{"formula": "Y2BiO2", "sg": "I4/mmm", "case": "+3.6% uniaxial deformation along [100], cell otherwise fixed", "xc": "DFT-LDA", "electronic DOS in a window of about ±0.2 eV centered on the Fermi energy [states/eV per atom]": 0.125, "uniaxial stress σ (positive in tension) [GPa]": 4.931}
{"formula": "TiNi2Pt", "sg": "P4/mmm", "case": "(001) in-plane biaxial strain of -3%", "xc": "r2SCAN meta-GGA", "remark": "doubtful: the average over energy may be far from the value at the Fermi level itself, and can even change the other way", "electronic DOS in a window of about ±0.2 eV centered on the Fermi energy [states/eV per atom]": 0.212}